1. bare Mo(110) versus α-cristobalite SiO2(101) with 4.9 NH2 per nm², initial uptake of MoCl5 after the inhibitor aniline (100 Pa; a full layer wherever it stays), precursor at 10 Pa: transition-state theory on rev-vdW-DF2//r²SCAN+rVV10 (no better than guessing on published processes) (remark: this method missed its lab check on sticking probabilities; first steps on ideal surfaces, not a film's selectivity; the limits are for a further step that takes 1 s or no time; the slab has a lower form; this approach missed its lab check on selectivity) lower limit of log10 of the uptake rate on Mo(110) over that on aminated cristobalite (250 °C) -2.9, upper limit of log10 of the uptake rate on Mo(110) over that on aminated cristobalite (250 °C) 0.0